Computed values

When CdZnSSe in R3m (-1% biaxial strain in the (0001) plane) is calculated with DFT (PBEsol) (remark: without LO-TO splitting), the top zone-centre optical mode is 278 cm^-1.